compound & space group & case & functional & result \\
\hline
Ba2OTe & P4/nmm & N on O's site, in the growth that favours it most & r²SCAN+rVV10 with HSE06 band edges & formation energy with Fermi level in mid gap 1.14 eV \\
monoclinic LaAuGa & C2/m, #12 & - & r²SCAN & field gradient Vzz (Au) 31.5 ×10²¹ V/m²; field gradient's asymmetry (Au) 0.44 \\
orthorhombic LaAuIn₂ & Cmcm, #63 & - & r²SCAN & quadrupole coupling size (Au) 84.6 MHz; highest NQR line (Au) 43.6 MHz \\
La2IrAg & P21/m & 193Ir Mössbauer spectrum & r²SCAN & quadrupole splitting (Ir) -2.67 mm/s; field gradient Vzz (Ir) -15.9 ×10²¹ V/m²; field gradient's asymmetry (Ir) 0.75 \\